KTl2InF4 (potassium thallium indium fluoride) (#6)
functional: PBEsol+D3
remark: doubtful: the cell and its end members may not have kept one structure
enthalpy of mixing ΔH_mix from the Pm end members KTl3F4 and KIn3F4: 1.526 meV per atom